Computed values

compound & system & theory & remark & result \\
\hline
methylated amorphous SiO2 (a model of SiOCH), with 2.8 Si-CH3 and 1.4 OH per nm² & dicarbonyl(cyclopentadienyl)(ethyl)ruthenium adsorbed on a full inhibitor layer of bis(dimethylamino)dimethylsilane (bound by SiMe2(NMe2)2 + H* → SiC4H12N* + C2H7N; 0.7 per nm²), 1.45 nm² cell & transition-state theory on rev-vdW-DF2//r2SCAN+rVV10 & not checked against measurements; one patch of a glass that a learned potential made; the slab may have a lower form; with estimated vibrations & log10 k_des (k_des in s⁻¹) for desorption of the intact molecule at 150 °C 12.2 \\
amorphous Si3N4 with 4.3 NH2 and 4.3 NH per nm², carrying the product of RuO4 → RuO4* (with new covalent bonds) & H2 adsorbed, simulation cell cross-section 1.16 nm² & transition-state theory on rev-vdW-DF2//r2SCAN+rVV10 & not checked against measurements; one patch of a glass that a learned potential made; the precursor's own reaction is doubtful; the slab has a lower form & log10 k_des (k_des in s⁻¹) for desorption of the intact molecule at 250 °C 13.0; log10 k_des (k_des in s⁻¹) for desorption of the intact molecule at 350 °C 13.0; log10 k_des (k_des in s⁻¹) for desorption of the intact molecule at 450 °C 12.9 \\